Computed values

| Compound | Space group | Case | Functional | Remark | Energy difference ΔE with respect to the ferromagnetically initialised state [meV per Mn atom] |
|---|---|---|---|---|---|
| 2H-barium manganese trioxide | #194 | spin-unpolarized | GGA-PBE | - | 692.0 |
| Mn2CdO3 | #12 | ferromagnetic (010) planes stacked antiferromagnetically | LDA | doubtful: it includes the strain energy of another functional's geometry | -60.55 |
| InScMn2O6 | P-3m1 | no spin | optB88-vdW | doubtful: it includes the strain energy of another functional's geometry | 1003 |
| huebnerite manganese tungsten oxide | - | spin-unpolarized | PBE+U | doubtful: it includes the strain energy of another functional's geometry | 4674 |
| Sr2Mn2O5 | P4/mmm | spins alternating (100) planes | LAK | doubtful: it includes the strain energy of another functional's geometry | 52.79 |
| MnInO3 | #194 | ferromagnetic (0001) planes stacked antiferromagnetically | r²SCAN | doubtful: it includes the strain energy of another functional's geometry | 7.06 |
| Mn2Y2S7 | #227 | spin-unpolarized | r²SCAN | doubtful: it includes the strain energy of another functional's geometry | 2049 |
| Mn2PCl | #156 | spin-unpolarized | PW91 | doubtful: it includes the strain energy of another functional's geometry | 529.7 |